Simulation summary

Compound & Symmetry & Theory & Remark & Formation energy referenced to the P-3m1 phases of PtO$_{2}$ and PtS$_{2}$ [meV atom⁻¹] \\
\hline
Pt$_{3}$SO$_{5}$ & No. 146 & r²SCAN+D3(BJ) & doubtful & 37.03 \\